At the rev-vdW-DF2 level, the surface reaction Cp_ad → cyclo[CCHCHCHCH]_ad + H_ad on NiSi(111) terminated by Ni and Si (remark: this method missed its lab check) shows an E_TS − E_IS, with the adsorbed reactant as initial state of 1.64 eV. According to DFT-r2SCAN, B in place of Si at the MoSi2(110) (tetragonal) / TiN(111) (Ti-terminated) coincidence interface (1 solute per 0.71 nm², 4:9 surface unit cell match, twist angle 0.1°, TiN strain 0.9% and 0.6%) (remark: not checked against measurements; an idealized interface, with no sites tried inside the TiN; the conductor would break within itself first) has an impurity segregation energy to the cleaved TiN face from substitutional solution in bulk MoSi2 (negative favours segregation) of 0.18 eV.